Calculated properties

With r²SCAN with HSE06 band edges, we obtain for a nitrogen-on-oxygen substitution in LiGaSi₂O₆ clinopyroxene (#15) (frac. coords [0.11, 0.42, 0.14], Wyckoff symbol 8f) (remark: The perfect crystal gains by a distortion that a defect or a carrier set off in another calculation, so it is probably unstable at 0 K, and these numbers are for the undistorted form) a number of unpaired spins in charge state +1 of 2, a number of unpaired spins in charge state 0 of 1 and a number of unpaired spins in charge state -1 of 0.00.

Calculations on a potassium-on-barium substitution in Ba3 O12 Sr1 W2 Zn2 (#160) (site at 0 0 0.25, multiplicity 3, Wyckoff letter a) with r²SCAN with HSE06 band edges yield an ε(-1/0) − E_v of 0.75 eV and an E_c − ε(-1/0) of 3.74 eV.

Calculations on a (101)-oriented Dy1 Ge2 Ni2 surface (#139) (half a plane of Dy termination above Ni) with r2SCAN meta-GGA yield an outward relaxation of surface Dy atoms relative to the slab center of -0.38 angstrom.

Calculations on an aluminum-on-gallium substitution complexed with the nitrogen self-interstitial in Ga1 N1 with HSE06 hybrid DFT yield a μ_spin(q = +3) of 0 μ_B, a μ_spin(q = +2) of 1 μ_B, a μ_spin(q = +1) of 2 μ_B, a μ_spin(q = 0) of 1 μ_B and a μ_spin(q = -1) of 0 μ_B.

With r2SCAN meta-GGA, we obtain for a (110)-oriented In1 Pt2 Zr1 surface (#225) (In1 Pt2 Zr1 termination above In1 Pt2 Zr1) a surface energy of 1.28 J m-2.

Calculations on ScHfCoIr (F-43m) with r2SCAN meta-GGA yield a magnetization of 0.18 T and a Fermi-level spin polarization of 69 %.

With HSE06 hybrid DFT, we obtain for La on Ba's site in Ba2SeS (R-3m) (remark: further charges may be stable) an ε(0/+1) − E_v of 2.87 eV and an E_c − ε(0/+1) of 0.04 eV.

Calculations on a tin vacancy in Cd1 Cu2 S2 Se2 Sn1 (#5) (at the allowed chemical potentials that minimize its formation energy) with r²SCAN with HSE06 band edges (remark: further charges may be stable) yield a defect formation energy at the valence band maximum (q = +2) of 2.31 eV, a defect formation energy at the valence band maximum (q = +1) of 2.60 eV, a defect formation energy at the valence band maximum (q = 0) of 3.26 eV, a defect formation energy at the valence band maximum (q = -1) of 4.04 eV, a defect formation energy at the valence band maximum (q = -2) of 4.66 eV and a defect formation energy at the valence band maximum (q = -3) of 6.30 eV.

Calculations on a tin-on-bismuth substitution in Bi2 Mg4 O9 (#165) (chemical potentials set by the host's decomposition products) with r²SCAN with HSE06 band edges (remark: further charges may be stable) yield a defect formation energy at the valence band maximum (q = +1) of 1.89 eV, a defect formation energy at the valence band maximum (q = 0) of 1.67 eV and a defect formation energy at the valence band maximum (q = -1) of 2.91 eV.

With r2SCAN meta-GGA, we obtain for a (201)-oriented Ag1 Ca1 O2 surface (#67) (O termination above Ca₂Ag₂O₂) an outward relaxation of surface O atoms relative to the slab center of -0.02 angstrom.

Calculations on a germanium-on-aluminum substitution in Al1 Fe1 Rh1 Ti1 (#216) (at the allowed chemical potentials that minimize its formation energy) with r²SCAN with HSE06 band edges yield a defect formation energy at the valence band maximum (q = +1) of 0.57 eV and a defect formation energy at the valence band maximum (q = 0) of 1.86 eV.

With HSE06 hybrid DFT, we obtain for a (110)-oriented La4 N2 Se3 surface (#15) (Se termination above La, from the bulk band edges) an E_vac − E_VBM of 5.35 eV.

Calculations on a manganese-on-calcium substitution in Ca1 Cl1 H1 O1 (#186) with HSE06 hybrid DFT yield an ε(+1/+2) − E_v of 0.66 eV, an E_c − ε(+1/+2) of 6.23 eV, an ε(0/+1) − E_v of 1.80 eV, an E_c − ε(0/+1) of 5.10 eV, an ε(-3/0) − E_v of 6.62 eV and an E_c − ε(-3/0) of 0.28 eV.

With r²SCAN+rVV10 with HSE06 band edges, we obtain for an arsenic-on-tellurium antisite in As1 In1 Te1 Zn1 (#160) (at the allowed chemical potentials that minimize its formation energy) a defect formation energy at the valence band maximum (q = +1) of 1.34 eV, a defect formation energy at the valence band maximum (q = 0) of 0.57 eV and a defect formation energy at the valence band maximum (q = -1) of 0.61 eV.

Calculations on Mg on Li's site in Li4SeO5 (C2/c) (site 8f at 0.2 0.34 0.15) with HSE06 hybrid DFT (remark: further charges may be stable) yield an ε(-1/+1) − E_v of 3.60 eV and an E_c − ε(-1/+1) of 1.21 eV.

Calculations on a magnesium-on-copper substitution in Ag1 As1 Cu2 S4 (#121) (at the allowed chemical potentials that minimize its formation energy) with r²SCAN with HSE06 band edges yield a defect formation energy at the valence band maximum (q = +1) of 0.15 eV and a defect formation energy at the valence band maximum (q = 0) of 1.34 eV.